{"compound": "ordered Ga0.5Al0.5N", "space_group": "P3m1", "system": "(10-10) surface plane", "method": "r2SCAN meta-GGA", "specific surface energy [J m⁻²]": 2.1}
{"compound": "Hf2IrPdSnAs", "space_group": "R3m", "system": "(10-11) surface plane", "method": "r2SCAN meta-GGA", "remark": "may be polar", "specific surface energy [J m⁻²]": 1.8}
{"compound": "TiMo7N12", "space_group": "Cm", "system": "(13-4) surface", "method": "DFT (PBEsol)", "specific surface energy [J m⁻²]": 2.0}
{"compound": "CuPd(HCO3)(NO3)3", "space_group": "P2_1", "system": "(111) surface plane, different surface termination", "method": "r2SCAN+U+rVV10", "remark": "perhaps lowered by a distortion", "specific surface energy [J m⁻²]": 0.4}
{"compound": "Fe3Pt", "space_group": "Pm-3n", "system": "(210) surface plane", "method": "r2SCAN+rVV10", "specific surface energy [J m⁻²]": 2.6}
{"compound": "SrLaZnTaO6", "space_group": "P21", "system": "(100) surface", "method": "r2SCAN meta-GGA", "specific surface energy [J m⁻²]": 1.2}
{"compound": "RbReO4", "space_group": "I41/a", "system": "(101) surface", "method": "r2SCAN meta-GGA", "specific surface energy [J m⁻²]": 0.2}
{"compound": "Rb2BaAu4", "space_group": "I-42d", "system": "(101) surface plane", "method": "r2SCAN meta-GGA", "specific surface energy [J m⁻²]": 0.3}
{"compound": "RaAg2GeS4", "space_group": "Ama2", "system": "(010) surface plane", "method": "r2SCAN+rVV10", "specific surface energy [J m⁻²]": 0.7}
{"compound": "Cu3Ga5As2Te6", "space_group": "I-43m", "system": "(110) surface plane", "method": "r2SCAN+rVV10", "specific surface energy [J m⁻²]": 0.6}
{"compound": "MnSn3O8", "space_group": "P2_1/c", "system": "(101) surface plane", "method": "r2SCAN+rVV10", "specific surface energy [J m⁻²]": 1.6}
{"compound": "ordered Hf0.75Zr0.25O2", "space_group": "P1", "system": "(-111) surface plane", "method": "r2SCAN meta-GGA", "specific surface energy [J m⁻²]": 1.4}
{"compound": "perovskite cesium calcium hydride", "system": "(100) surface plane", "method": "r2SCAN+rVV10", "specific surface energy [J m⁻²]": 0.4}
{"compound": "Th3Si4", "space_group": "Immm", "system": "(001) surface plane", "method": "r2SCAN meta-GGA", "specific surface energy [J m⁻²]": 1.1}
{"compound": "Ba2Ir", "space_group": "P6_3/mmc", "system": "(20-23) surface plane", "method": "r2SCAN+rVV10", "specific surface energy [J m⁻²]": 0.2}
{"compound": "CoIn3", "space_group": "P42/mnm", "system": "(212) surface, no spin", "method": "r2SCAN+rVV10", "specific surface energy [J m⁻²]": 1.1}